| compound | functional | common logarithm of the specific contact resistance ρc in Ω·cm² |
|---|---|---|
| substitutional C on Si site 11 (7 Ti and 2 Si neighbors) in the film of the amorphous Ti0.50Si0.50/Si contact (sample 7) | a tunnelling model on HSE06 (our DFT code, unrelaxed) | -9.08 |
| In for Si in plane 3 (site 2, with 4 Si as neighbours) at a contact of amorphous Ti0.50Si0.50 on Si, sample 3 | a tunnelling model on r2SCAN (VASP, relaxed) | -8.96 |
| Si-site Ga at the junction of amorphous Ti0.33(Si,Ge)0.67 with Si0.5Ge0.5 (sample no. 4, layer 3, site no. 2, local environment: 1 Ge, 3 Si) | a tunnelling model on HSE06 + SOC | -9.17 |
| Si-site Se at the junction of amorphous Ti0.50(Si,Ge)0.50 with Si0.5Ge0.5 (sample no. 13, layer 4, site no. 2, local environment: 2 Ge, 2 Si) | a tunnelling model on HSE06 + SOC | -9.43 |